Computed values

r2SCAN+SOC predicts that the (110) surface of NbW$_{2}$Mo$_{4}$ in Fmmm (5.1 Å thick) has a DOS near E$_{F}$ (about ±0.2 eV) of 0.950 states/eV per atom.

WC gives a (001) slab of Au$_{2}$Al (thickness of about 11 Å, with substitution of the outermost Au by Ag) a DOS near E$_{F}$ (about ±0.2 eV) of 0.244 states/eV per atom.

DFT-LDA gives the (001) surface of MgRhIn$_{2}$ in Cmcm (16.8 Å thick) a DOS near E$_{F}$ (about ±0.2 eV) of 0.502 states/eV per atom.

HSE03+SOC predicts that a (001) film of TiZnBi (about 14 Å thick ({001} on the underlying tetragonal axes), with As for the outermost Bi) has a DOS near E$_{F}$ (about ±0.2 eV) of 0.448 states/eV per atom.

SG4 predicts that CaSbF$_{6}$ in R-3 (remark: doubtful: the cells may differ in a second way, such as a distortion that only some of them made, so their differences needn't come from the stated change) has a DOS near E$_{F}$ (about ±0.2 eV) of 0.573 states/eV per atom.

GGA-PBEsol gives the (110) surface of ScAuAg in I4mm (5.0 Å thick) a DOS near E$_{F}$ (about ±0.2 eV) of 0.878 states/eV per atom.

GGA-PBEsol predicts that the (110) surface of NiSn$_{6}$Bi in C2/m (17.1 Å thick) has a DOS near E$_{F}$ (about ±0.2 eV) of 0.453 states/eV per atom.

GGA-PBEsol predicts that the (100) surface of Ta$_{7}$Mo in I4/mmm (6.9 Å thick) (remark: doubtful) has a DOS near E$_{F}$ (about ±0.2 eV) of 1.210 states/eV per atom.

HSE03 gives YRu$_{2}$CP in Cmcm a DOS near E$_{F}$ (about ±0.2 eV) of 0.271 states/eV per atom.

vdW-DF-cx predicts that Hf$_{3}$C$_{2}$N in P-3m1 has a DOS near E$_{F}$ (about ±0.2 eV) of 0.158 states/eV per atom.

r2SCAN meta-GGA gives LaTaGe in P4/nmm a DOS near E$_{F}$ (about ±0.2 eV) of 0.702 states/eV per atom.

DFT-LDA predicts that the (100) surface of Ba$_{2}$InO$_{4}$ in I4/mmm (10.5 Å thick) has a DOS near E$_{F}$ (about ±0.2 eV) of 1.259 states/eV per atom.

r2SCAN meta-GGA gives the (100) surface of GeSiC in I-4m2 (5.0 Å thick) (remark: doubtful) a DOS near E$_{F}$ (about ±0.2 eV) of 0.350 states/eV per atom.

GGA-PBEsol predicts that the (001) surface of Hf$_{5}$Ru$_{6}$Sn in Immm (20.4 Å thick) has a DOS near E$_{F}$ (about ±0.2 eV) of 0.389 states/eV per atom.

HSE12s gives the (100) surface of Ti$_{5}$In$_{2}$Sb in I4/mmm (6.2 Å thick) a DOS near E$_{F}$ (about ±0.2 eV) of 0.872 states/eV per atom.

GGA-PBEsol predicts that the (110) surface of NiFe2Se4 in C2/m (9.9 Å film) has a DOS near E$_{F}$ (about ±0.2 eV) of 0.678 states/eV per atom, a spin polarization near E$_{F}$ of -18.70 % and a maximum local spin moment of 2.071 Bohr magnetons.